First-principles data

1. Zn6Ca5Sr (Cmmm): PET-OMat-S (machine-learned potential) shear modulus (Hill average) 20.07 GPa, Young's modulus (Hill average) 49.05 GPa, Poisson's ratio (Hill average) 0.222, longitudinal speed of sound in a polycrystal 3.930 km/s, transverse speed of sound in a polycrystal 2.349 km/s, elastic Debye temperature 261.6 K
2. Al4FeY (Pmma), (001) slab, slab thickness = 20.0 Å: DFT (LDA) (remark: doubtful: it includes the strain energy of another functional's geometry) surface energy 1.60 J/m2
3. Ir2SrSi2 (I4/mmm), (100) slab, slab thickness = 8.2 Å: DFT-HSE06 (remark: doubtful: it includes the strain energy of another functional's geometry) surface energy 1.69 J/m2
4. HfRu2Ge (Fm-3m), (110) surface, 4.4 Å film: r2SCAN+SOC density of states within about 0.2 eV of the Fermi level 0.649 states/eV per atom